- Lu2AsBi [No. 166], -1.2% (0001) biaxial strain: PBEsol atomic volume 24.9 Å³ per atom